Compound  Case  Theory  Remark  A_iso(³¹P) [MHz]  b(³¹P) (A∥ = a + 2b) [MHz]
zinc-blende gallium phosphide  silicon-for-gallium substitution next to a silicon-for-gallium substitution, charge +1, spin 1/2, about C2v symmetry, nucleus: P with 4 Ga at 2.34 to 2.36 Å, 5.9 Å from the atom with the most spin, mean of 2 alike  HSE06  the isotropic part lacks core polarization  89.7  3.95